formula  case  functional  remark  log₁₀ of the Arrhenius prefactor for the surface reaction starting from the adsorbed state, in s⁻¹, at 250 °C  lg(k/s⁻¹) for the reaction starting from the adsorbed state, 250 °C
methylated amorphous SiO2 (a model of SiOCH), with 2.8 Si-CH3 and 1.4 OH per nm²  reaction Ru(tmm)(CO)3 → Ru(tmm)(CO)2* + CO (Ru(tmm)(CO)3 = tricarbonyl(trimethylenemethane)ruthenium) at a full inhibitor layer of (3-aminopropyl)triethoxysilane (bound by APTES + H* → SiC7H18NO2* + C2H6O; 0.7 per nm²), 1.45 nm² cell, gas at 10 Pa  transition-state theory on r2SCAN+rVV10  not checked against measurements; one patch of a glass that a learned potential made; the slab may have a lower form; with estimated vibrations  13.1  -5.5